{"compound": "BaO₂Pb", "space_group": "Pmc2₁, orthorhombic", "method": "SevenNet-l3i5+D3(BJ) (machine-learned potential)", "remark": "doubtful: the cell and its end members may not have kept one structure", "E_mix (ref. PbO and BaO, both Pbcm) [meV/atom]": -31.82}
{"compound": "BaO₄Pb₃", "space_group": "Pm, monoclinic", "method": "HSE06+D3", "remark": "doubtful: the cell and its end members may not have kept one structure", "E_mix (ref. PbO and BaO, both Pbcm) [meV/atom]": -34.95}